{"compound": "tetragonal Sc2AuO2", "space_group": "I4/mmm", "method": "MACE-MPA-0 (machine-learned potential)", "remark": "doubtful: it relaxed to a cell whose proportions differ from the given one's by over 8%", "elastic modulus C44 [GPa]": 18.29, "Poisson's ratio from the Hill-averaged bulk and shear moduli": 0.302, "polycrystalline longitudinal sound velocity [km/s]": 4.213, "polycrystalline shear wave velocity [km/s]": 2.244, "Debye temperature from elastic constants [K]": 299.2}
{"compound": "trigonal ordered K0.5Li0.5BeBi", "space_group": "P-3m1", "method": "PBEsol", "elastic modulus C44 [GPa]": 2.01}